With r2SCAN meta-GGA, we obtain for the (100) surface of Co2NiPd6 (Fmmm, no. 69) (7.6 Å thick) a net magnetic moment of 0.79 μB per atom.

With DFT (PBEsol), we obtain for the (11-20) surface of BiCo2O6 (P-31m, no. 162) (7.3 Å thick) a net magnetic moment of 0.30 μB per atom.

With r²SCAN+rVV10, we obtain for Cl2CrI (Cmcm, no. 63) (remark: not the ground state) a net magnetic moment of 0.75 μB per atom.

With DFT (PBEsol), we obtain for the (100) surface of KMnTe2 (I-4m2, no. 119) (6.4 Å thick) a net magnetic moment of 1.00 μB per atom.

Calculations on FeGa4IrY2 (Amm2, no. 38) with HSE06 hybrid DFT (remark: not the ground state) yield a net magnetic moment of 0.35 μB per atom.

With HISS, we obtain for the (11-20) surface of MnSe (P63/mmc, no. 194) (5.6 Å thick) (remark: not the ground state) a net magnetic moment of 2.50 μB per atom.

Calculations on the (100) surface of GdRbTe4 (P4/nbm, no. 125) (6.8 Å thick) with DFT (PBEsol) yield a net magnetic moment of 1.17 μB per atom.

With HSE06 hybrid DFT, we obtain for F4KMn (P21/c, no. 14) a net magnetic moment of 0.67 μB per atom.

With HSE06 hybrid DFT, we obtain for the (010) surface of Ca2O4V (Pbam, no. 55) (13.7 Å thick) a net magnetic moment of 0.14 μB per atom.

Calculations on NbVO4 (Cmcm) with HSE06 hybrid DFT yield a net magnetic moment of 0.33 μB per atom.

With HISS, we obtain for the (100) surface of F3InMn (C2/m, no. 12) (21.6 Å thick) (remark: not the ground state) a net magnetic moment of 1.00 μB per atom.

Calculations on the (11-20) surface of CuPbF6 (R-3) (10.8 Å film) with r2SCAN meta-GGA yield a net magnetic moment of 0.12 μB per atom.

Calculations on Ag3CoNi4 (Cmmm, no. 65) with DFT (PBEsol) yield a net magnetic moment of 0.47 μB per atom.

With OFR2, we obtain for AlGa3Mn4Nb4Ru4 (P-43m, no. 215) a net magnetic moment of 0.24 μB per atom.

Calculations on the (100) surface of As2Cr (C2/m, no. 12) (15.3 Å thick) with vdW-DF2 yield a net magnetic moment of 0.12 μB per atom.

With revTPSS, we obtain for CrSb3Se8 (R-3m, no. 166) a net magnetic moment of 0.18 μB per atom.